DFT results

At the rev-vdW-DF2 level, rhombohedral As2SSe2 [#166] shows a hole effective mass mh* harmonically averaged over directions of 0.199 mₑ, a Hill shear modulus of 27.55 GPa, an isotropic Young's modulus in the Voigt–Reuss–Hill (VRH) scheme of 67.66 GPa, an elastic tensor component C11 of 120.3 GPa and an elastic tensor component C12 of 26.83 GPa. According to PBEsol, monoclinic In2Te [#12] has an E_form of -0.1 eV/atom. In experiments on In2Te (phase not stated), the formation enthalpy is -19 kcal/mol (298 K). According to PBEsol, the point defect Ag_Al^{0} (site 1 of 2) in rhombohedral Ag3Al4 [#146] (simulation box of 28 atoms) has a density of states within about 0.4 eV of the Fermi energy of 0.330 states/eV per atom. According to r2SCAN, a neutral H interstitial in NbW5Mo2 [C2/m] (24-atom cell) has a density of states within about 0.4 eV of the Fermi energy of 0.436 states/eV per atom. At the HSE06 level, LiMgLa2Rh2Si4 [C222] shows a polycrystalline transverse sound velocity of 3.097 km/s and a Debye characteristic temperature from elastic data of 390.7 K. According to r2SCAN, orthorhombic In2Al2GaP4As [#44] has a computed band gap Eg of 1.7 eV. According to LDA, the (001) monoclinic BaSn2Te3 surface [#15] (8.7 Å thick layer) has a valence band maximum below the vacuum level of 4.4 eV. According to HSE03, the (11-20) hexagonal ScSH surface [#187] (3.5 Å thick layer) has a valence band maximum below the vacuum level of 6.6 eV. According to HSE06, B2 CoAl [Pm-3m] has a density of states within about 0.4 eV of the Fermi energy of 0.233 states/eV per atom. According to PBEsol, the (010) orthorhombic W7Ag surface [#65] (4.4 Å thick layer) has a computed band gap Eg of 0.0 eV. At the r2SCAN level, orthorhombic LaFeSi2 [#63] shows an E_form of -0.5 eV/atom. According to r2SCANh, Cd4HgZnSe6 [P3m1] has a computed widest band gap in the vicinity of the Fermi level of 1.121 eV and a computed energy of the lowest unoccupied state relative to the highest occupied state of 1.121 eV.